Computed values

wurtzite AlN doped with 8.33% La on the cation sites, zero external stress, random alloy modelled by one Al44La4N48 SQS, no domain walls / r2SCAN+rVV10 / clamped-ion piezoelectric constant e33 -0.54 C/m² / internal-strain part of the piezoelectric constant e33 2.04 C/m² / clamped-ion elastic constant C33 430 GPa
polar orthorhombic (Pca21) HfO2 with Ce on 12.5% of the cation sites, (111) film, +2% biaxial strain, Hf28Ce4O64 SQS cell, single domain, axis 1 = long axis, axis 3 ∥ P (fluorite reference) / r2SCAN+rVV10 / clamped-ion piezoelectric constant e33 0.60 C/m² / internal-strain part of the piezoelectric constant e33 -2.14 C/m² / clamped-ion elastic constant C33 417 GPa
polar orthorhombic (Pca21) HfO2 with La on 3.12% of the cation sites, Al on 3.12% of the cation sites and compensating vacancies on 1.56% of the O sites, stress-free, one quasi-random Hf30LaAlO63 cell, single domain, axis 1 the long one and 3 along the polarization as counted from fluorite / r2SCAN+rVV10 / clamped-ion piezoelectric constant e33 0.53 C/m² / internal-strain part of the piezoelectric constant e33 -2.12 C/m² / clamped-ion elastic constant C33 436 GPa
polar Pca2₁ orthorhombic HfO2, film orientation (001), biaxial strain 0%, domain state: single, tensor axes: 1 = long axis, 3 = P direction from the fluorite reference / r2SCAN+rVV10 / clamped-ion piezoelectric constant e33 0.62 C/m² / internal-strain part of the piezoelectric constant e33 -2.02 C/m² / clamped-ion elastic constant C33 455 GPa
calcium- and hafnium-codoped wurtzite GaN, with 12.5% and 12.5% of cation sites occupied, respectively, zero external stress, random alloy modelled by one Ga36Ca6Hf6N48 SQS, no domain walls / r2SCAN+rVV10 / clamped-ion piezoelectric constant e33 -0.79 C/m² / internal-strain part of the piezoelectric constant e33 2.16 C/m² / clamped-ion elastic constant C33 380 GPa
polar orthorhombic (Pca21) ZrO2 with Ge on 6.25% of the cation sites, fully relaxed, one Zr30Ge2O64 special quasirandom structure (SQS), single-domain, x_1 along the long axis and x_3 along P, with P referenced to fluorite / r2SCAN+rVV10 / clamped-ion piezoelectric constant e33 0.59 C/m² / internal-strain part of the piezoelectric constant e33 -2.48 C/m² / clamped-ion elastic constant C33 434 GPa
polar orthorhombic (Pca21) ZrO2 with Ga on 6.25% of the cation sites and compensating vacancies on 1.56% of the O sites, (001) film at -1% biaxial strain, one quasi-random Zr30Ga2O63 cell, single domain, axis 1 the long one and 3 along the polarization as counted from fluorite / r2SCAN+rVV10 / clamped-ion piezoelectric constant e33 0.61 C/m² / internal-strain part of the piezoelectric constant e33 -1.51 C/m² / clamped-ion elastic constant C33 442 GPa
wurtzite GaN with Ca on 4.17% of the cation sites and Ta on 2.08% of the cation sites, stress-free, one quasi-random Ga45Ca2TaN48 cell, single domain / r2SCAN+rVV10 / clamped-ion piezoelectric constant e33 -0.86 C/m² / internal-strain part of the piezoelectric constant e33 1.73 C/m² / clamped-ion elastic constant C33 438 GPa